Calculations on CoTi (110) (space group #221) (10.4 Å thick film) with DFT-LDA (remark: doubtful: it includes the strain energy of another functional's geometry) yield a surface energy of 2.23 J/m2.

With DFT (PBE), we obtain for the Hg_Li defect (site 1 of 2) in ordered LiTa0.5Nb0.5O3 (space group #146) (on 1 of 8 sublattice sites) a substitution energy of 5.97 eV.

Calculations on the (100) surface of LaSbTe (space group P4/nmm) (6.5 Å film) with DFT-LDA yield a work function of 4.52 eV.

Calculations on the N_C defect in AlV2C MAX phase (on 1 of 8 sublattice sites) with DFT-LDA yield a density of states within about 0.4 eV of the Fermi level of 0.565 states/eV per atom.